First-principles data

Crystal; Case; Theory; Remark; Transition level above valence band of monoclinic HfO2 (+2/+1) [eV]; Transition level above valence band of monoclinic HfO2 (+1/0) [eV]
O vacancy near the monoclinic-HfO2(001)/amorphous-SiO2 interface; 1.5 Å into monoclinic HfO2 from interface 1, site bonded to 3 Hf; DFT-r2SCAN; "one site in one model; the same calculation in HSE06 missed its lab check"; 2.59; 3.27